[r²SCAN] TiMnCoNiSb2 in R3m, (11-20) surface: work function = 4.31 eV
[r²SCAN+rVV10] BaSr2GeO4(O2) in Cmc2_1, orthorhombic: formation energy from the elements = -2.53 eV atom⁻¹
[r²SCAN+rVV10] NaLiCdSiTe4(101) in I-4, tetragonal (remark: may be polar): surface energy = 0.36 J m-2
[r²SCAN] Hf2TaW3(01-12) in P-3m1, trigonal: surface energy = 2.51 J m-2
[r²SCAN] TiCuAg2 in Pmmn, orthorhombic: compression modulus = 123 GPa
[r²SCAN] LiGdZn6Ni8(CN)32 in P222, orthorhombic: average volume per atom = 16.0 Å3/atom
[r²SCAN+U, at the ground state's structure] Li2GdSiO3N in Cm, monoclinic: estimated energy separation from the Ce³⁺ 5d state to the conduction band minimum = 0.79 eV
[the study of a defect (r²SCAN+rVV10, against HSE06's band edges)] ZnAl2SnSb4 in I-4, tetragonal, interstitial H atom (H(i)): defect formation energy for a midgap Fermi level, minimized over the allowed atomic chemical potentials = 1.74 eV
[HSE06] Mg2SiS2O6F8 in C2/m, monoclinic: theoretical smallest valence-to-conduction band separation at the same k-point = 8.45 eV
[r²SCAN] Co3CuGa4(10-11) in R3, rhombohedral (remark: on the CoGa side of (10−11), with the saddle 0.40 eV below the gas): r2SCAN E_act for surface dissociation of H2 (gas-phase initial state) = 0 eV
[r²SCAN] Rb2MgBr2Cl2 in I4/mmm, tetragonal: compression modulus = 20 GPa
[r²SCAN] LiCo3O6 in C2/m, monoclinic: shear modulus of elasticity = 45 GPa, Young's modulus (Y) = 115 GPa
[a learned potential, on a structure that the potential relaxed and DFT didn't] Ba4Nd4Cd4HI in I-4: mean atomic volume of the structure optimised with a machine-learned potential and not with DFT = 35.85 Å3/atom, ΔE_f with both energy and relaxation from an ML potential instead of DFT = -0.386 eV atom⁻¹, ML-potential decomposition energy (negative if stable, structure relaxed by the potential and not by DFT) = 117 meV atom⁻¹
[r²SCAN] HfCo2 in P6_3/mmc, hexagonal, interstitial H atom (H(i)): net cell magnetic moment change ΔM for one added H atom = 0.13 Bohr magnetons, loss of net moment upon insertion of a single hydrogen atom = -0.13 Bohr magnetons
[a learned potential, on a structure that the potential relaxed and DFT didn't] CsScO2 in P21/m: mean atomic volume of the structure optimised with a machine-learned potential and not with DFT = 17.64 Å3/atom, ΔE_f with both energy and relaxation from an ML potential instead of DFT = -2.855 eV atom⁻¹, ML-potential decomposition energy (negative if stable, structure relaxed by the potential and not by DFT) = 130 meV atom⁻¹
[r²SCAN] CeThO4 in R-3m, (10-14) surface: surface energy = 0.90 J m-2